DFT results

- SiSe2 in P21/c: HSE06+D3 maximum phonon frequency at Γ (simulation cell) 495.9 cm-1
- FeMn4 in I4/m, No. 87, at 8 GPa: MEAM (force field) maximum phonon frequency at Γ (simulation cell) 228.3 cm-1
- CsBrF2 in C2/m, No. 12: PET-MAD-S 1.6 (machine-learned potential) maximum phonon frequency at Γ (simulation cell) 475.2 cm-1
- ordered KNa0.5Li0.5Te0.75Se0.25 in Fmm2, No. 42: DFT-r2SCAN maximum phonon frequency at Γ (simulation cell) 282.6 cm-1, alloy formation enthalpy from the P-4m2 parent compounds K2NaLiTe2 and K2NaLiSe2 8.082 meV atom⁻¹
- PtGe2 in Fm-3m, No. 225: optB88-vdW maximum phonon frequency at Γ (simulation cell) 199.0 cm-1
- ordered In0.75Ga0.25As0.5P0.5 in Pmm2, No. 25: SOGGA maximum phonon frequency at Γ (simulation cell) 333.6 cm-1, alloy formation enthalpy from the Pmm2 parent compounds In3GaP4 and In3GaAs4 5.098 meV atom⁻¹
- ordered Sc0.25Al0.75N in Amm2, No. 38: DFT-PBEsol maximum phonon frequency at Γ (simulation cell) 793.0 cm-1
- SrGa2S4 in I422, No. 97: DFT-HSE06 maximum phonon frequency at Γ (simulation cell) 403.6 cm-1
- Si2GeO6 in Cc, No. 9: DFT-PBEsol maximum phonon frequency at Γ (simulation cell) 1119 cm-1, alloy formation enthalpy from the C2/c parent compounds SiO2 and GeO2 9.724 meV atom⁻¹
- RbICl2 in R-3m, No. 166: SG4 maximum phonon frequency at Γ (simulation cell) 265.7 cm-1
- Fr2K2OCl2 in I4/mmm, No. 139: DFT-HSE06 maximum phonon frequency at Γ (simulation cell) 248.6 cm-1
- Sr4Sc4InGa3 in I4mm: DFT-HSE06 maximum phonon frequency at Γ (simulation cell) 247.9 cm-1, alloy formation enthalpy from the P4/nmm parent compounds SrScIn and SrScGa 4.855 meV atom⁻¹
- ScMnNiRh in Pmmm, No. 47: SevenNet-0 (machine-learned potential) maximum phonon frequency at Γ (simulation cell) 232.0 cm-1, alloy formation enthalpy from the P4/mmm parent compounds ScMnRh2 and ScMnNi2 -3.449 meV atom⁻¹
- Te2P2Se in C2/m, No. 12: r2SCAN+D3(BJ) maximum phonon frequency at Γ (simulation cell) 331.5 cm-1
- CuInTe2 in I-42d, No. 122: DFT-r2SCAN maximum phonon frequency at Γ (simulation cell) 170.4 cm-1
- SnPb2O4 in P1, No. 1: rVV10 maximum phonon frequency at Γ (simulation cell) 615.1 cm-1, alloy formation enthalpy from the P21/c parent compounds Sn3O4 and Pb3O4 -47.04 meV atom⁻¹
- ordered Zr0.5Ti1.5N in Amm2, No. 38: PET-MAD-S 1.6 (machine-learned potential) maximum phonon frequency at Γ (simulation cell) 603.4 cm-1, alloy formation enthalpy from the Pnnm parent compounds Zr2N and Ti2N 44.86 meV atom⁻¹
- Ba2ZrSnO6 in Fm-3m, No. 225: DFT-PBEsol maximum phonon frequency at Γ (simulation cell) 770.4 cm-1
- Rh3AgGa2 in P4/mmm, No. 123: PET-OMat-S (machine-learned potential) maximum phonon frequency at Γ (simulation cell) 240.8 cm-1
- BaCd2Ge2 in Fmmm, No. 69: PET-OMat-S (machine-learned potential) maximum phonon frequency at Γ (simulation cell) 198.0 cm-1
- BiSbTe5 in Cm, No. 8: DFT (LDA) maximum phonon frequency at Γ (simulation cell) 163.1 cm-1, alloy formation enthalpy from the C2/m parent compounds Sb2Te5 and Bi2Te5 0.770 meV atom⁻¹
- MgPd2Al in P4/mmm, No. 123: PET-OMat-S (machine-learned potential) maximum phonon frequency at Γ (simulation cell) 297.9 cm-1
- CaMgAg4Se8 in I-4, No. 82: PET-OMAD-S (machine-learned potential) maximum phonon frequency at Γ (simulation cell) 248.1 cm-1
- BaSr3Zn2As2Sb2 in Pm: DFT-HSE06 maximum phonon frequency at Γ (simulation cell) 256.8 cm-1, alloy formation enthalpy from the P21/m parent compounds Ba2ZnAsSb and Sr2ZnAsSb 5.134 meV atom⁻¹